Simulation summary

FrH3K2 (space group No. 164) was studied in HSE, where its energy of formation equals -0.16 eV per atom. CoNi2Pd3Ti6 (space group No. 65) was studied in SevenNet-l3i5 (machine-learned potential) (remark: doubtful: it relaxed to a cell whose proportions differ from the given one's by over 8%), where its energy of formation equals -0.48 eV per atom. Ti2TaMoPt4Al8 (space group Fmm2) was studied in HSE (remark: doubtful: it includes the strain energy of another functional's geometry), where its energy of formation equals -0.53 eV per atom. Within GGA-PBEsol, La4PS2Se (space group No. 119) is found to have an energy of formation of -2.05 eV per atom. Within SevenNet-0 (machine-learned potential), Pd5Ti2 (space group No. 15) is found to have an energy of formation of -0.63 eV per atom. BaCa3La2Nb2O12 (space group No. 6) was studied in SCAN+rVV10 (remark: doubtful: it includes the strain energy of another functional's geometry), where its energy of formation equals -3.38 eV per atom. Within r²SCAN, CuNiV2 (space group No. 123) is found to have an energy of formation of -0.04 eV per atom. Within HSE, ScVO3 (space group R-3) (remark: doubtful: it includes the strain energy of another functional's geometry) is found to have an energy of formation of -3.23 eV per atom. Within r2SCAN+SOC, SrMgAu2Ga2 (space group P-3m1) (remark: doubtful: it includes the strain energy of another functional's geometry) is found to have an energy of formation of -0.66 eV per atom. Ag2Au3In2 (space group No. 12) was studied in DFT-LDA (remark: doubtful: it includes the strain energy of another functional's geometry), where its energy of formation equals -0.12 eV per atom. Within PET-OMAD-S (machine-learned potential), Ag5AuPd8 (space group No. 12) is found to have an energy of formation of -0.02 eV per atom. GeSi5W3 (space group No. 107) was studied in N12 (remark: doubtful: it includes the strain energy of another functional's geometry), where its energy of formation equals -0.52 eV per atom.